Rb2Be5F12 (space group C222)
functional: r²SCAN+rVV10
E<sub>form</sub>: -3.39 eV/atom

kesterite-type copper zinc germanium sulfide
functional: r2SCAN meta-GGA
crystallographic density D<sub>x</sub>: 4.41 g/cm³
energy above the convex hull of competing phases: -6 meV/atom
E<sub>coh</sub>: 3.69 eV/atom
measured: Cu2ZnGeS4 (orthorhombic wurtz-stannite, Pmn21): density = 4.37 g/cm³ (observed)

niobium tetrabromide (space group C2/m)
functional: HSE06+D3
E<sub>form</sub>: -0.96 eV/atom

HfZrO4 (space group Cmmm)
functional: r2SCAN meta-GGA
crystallographic density D<sub>x</sub>: 7.26 g/cm³
E<sub>coh</sub>: 7.62 eV/atom

Na<sub>4</sub>P<sub>2</sub>O<sub>7</sub> (space group P1)
functional: r2SCAN meta-GGA
E<sub>form</sub>: -2.39 eV/atom
measured: Na4P2O7 (P212121): formation enthalpy = -760.8 kcal/mol (298 K)

SrAgBi (space group P6<sub>3</sub>/mmc)
functional: r2SCAN meta-GGA
modulus of elasticity in shear: 25 GPa
E: 63 GPa

cobalt(II) oxide (space group P4<sub>2</sub>/mnm)
functional: r²SCAN+U
current spin polarization P (maximized over direction): 0.0 %
maximal altermagnetic spin-splitting energy: 0.00 eV
mean altermagnetic band splitting: 0.000 eV
altermagnetic (AM) stabilisation energy ΔE = min(E<sub>non</sub>-AM) − min(E<sub>AM</sub>): -17.3 meV per magnetic atom

KBaAs (space group P63/mmc)
functional: r2SCAN meta-GGA
E<sub>form</sub>: -1.00 eV/atom

Bi2CoFeO6 (space group Cm)
functional: r²SCAN+U
magnetic moment per atom: 0.00 μ_B/atom

CdIn2O4 (space group P4122), no spin
functional: r2SCAN meta-GGA
crystallographic density D<sub>x</sub>: 6.99 g/cm³
E<sub>coh</sub>: 4.09 eV/atom
measured: CdIn2O4 (spinel, Fd-3m): density = 6.92 g/cm³ (powder)

BaLaDyMgSeS<sub>4</sub> (space group Cmc2<sub>1</sub>)
functional: DFT (PBE)
atomic volume: 25.3 Å3/atom

Rb<sub>3</sub>Mn<sub>2</sub>As<sub>2</sub>Cl (space group I4mm)
functional: r²SCAN+rVV10
E<sub>form</sub>: -1.03 eV/atom

BaLa<sub>2</sub>O<sub>4</sub> (space group I-42d)
functional: r²SCAN+rVV10
magnetic moment per atom: 0.00 μ_B/atom

TiTc<sub>2</sub>Si (space group Fm-3m)
functional: r2SCAN meta-GGA
magnetic moment per atom: 0.00 μ_B/atom

Ac2HfSe4S (space group Pbam)
functional: r²SCAN+rVV10
E<sub>form</sub>: -2.13 eV/atom

PbTiBr<sub>6</sub> (space group R-3)
functional: r²SCAN+rVV10
E<sub>form</sub>: -1.16 eV/atom